[binary-encounter-Bethe (BEB) theory on G0W0 levels//ωB97X-D3(BJ)] gaseous AlCl(PH3), name: chloro(phosphine)aluminium (remark: not checked against measurements): 70 eV total electron ionisation (EI) cross-section = 12.5 Å², 100 eV total electron ionisation (EI) cross-section = 11.4 Å², 200 eV total electron ionisation (EI) cross-section = 8.33 Å², 500 eV total electron ionisation (EI) cross-section = 4.57 Å², 1000 eV total electron ionisation (EI) cross-section = 2.69 Å²